Simulation summary

ScCu2Au2Sn (space group Imm2) was studied in r2SCAN+SOC (remark: doubtful: the cell and its end members may not have kept one structure), where its ΔH<sub>mix</sub> relative to ScCu<sub>4</sub>Sn (F-43m) and ScAu<sub>4</sub>Sn (F-43m) equals -53.37 meV/atom.